Computed values

r2SCAN+rVV10 run on adsorbed O2 on clean TiC(100), undissociated, 0.82 molecules/nm² (remark: at best metastable, as a reacted form is lower in r2SCAN+rVV10) finished: shortest bond from adsorbate O to surface Ti = 1.93 Å, largest O-O bond length change upon adsorption = 0.178 Å
r2SCAN+rVV10 run on CO on clean tetragonal SrTiO3(001) with an outermost TiO2 layer, undissociated, 0.83 molecules/nm² (remark: the gap nearly closes, so it's sensitive to the cell and method; the real surface's reconstruction is left out; a bond of the surface opens) finished: shortest bond from adsorbate O to surface Ti = 2.04 Å, shortest bond from adsorbate C to surface O = 1.25 Å, maximum adsorption-induced C–O bond length change = 0.152 Å
r2SCAN+rVV10 run on acetylacetone (enol) adsorbed on bare anatase TiO2(001), undissociated, 0.78 molecules/nm² (remark: the real surface's reconstruction is left out; the surface is metastable, as it has a lower form; at best metastable, as a reacted form is lower in r2SCAN+rVV10; a bond of the surface opens) finished: shortest bond from adsorbate O to surface Ti = 1.86 Å, shortest bond from adsorbate C to surface O = 1.41 Å, maximum adsorption-induced C–O bond length change = 0.152 Å, largest C-C bond length change upon adsorption = 0.085 Å, maximum adsorption-induced O–H bond length change = -0.047 Å